DFT results

According to r²SCAN, CsNbNF$_3$ [C2/m, #12] has a volume of 18.5 Å³ per atom. At the r²SCAN+U level, NbMoO2F4 [I4/m] shows a volume of 15.7 Å³ per atom.